{"formula": "InGaZnO4 in a low-density amorphous state at 5.24 g/cm³", "case": "In atom (with a share of the trapped electrons; neighbours O at 2.08, 2.15 and 2.33 Å; nearest metal Zn at 2.64 Å; 1.46 Å from the defect) at an O vacancy holding one H (charge -1; as H on metal; the missing O was bonded to 1 In, 1 Ga and 1 Zn; nearest metals In at 1.5 Å, Ga at 1.7 Å, Zn at 1.9 Å, Zn at 3.4 Å and Zn at 3.4 Å)", "xc": "r2SCAN", "remark": "not checked against measurements; a learned potential made the glass; metals trap two of the electrons, and in HSE06 such forms are almost never as stable as charge +1; without the cell's charged background, about 0.2 eV higher per unit of positive charge; with the core hole its sign may differ", "initial-state In 1s binding-energy shift (relative to its element's mean in the defect-free film) [eV]": 0.19, "initial-state In 1s binding-energy shift (relative to the same atom without the defect) [eV]": 0.23}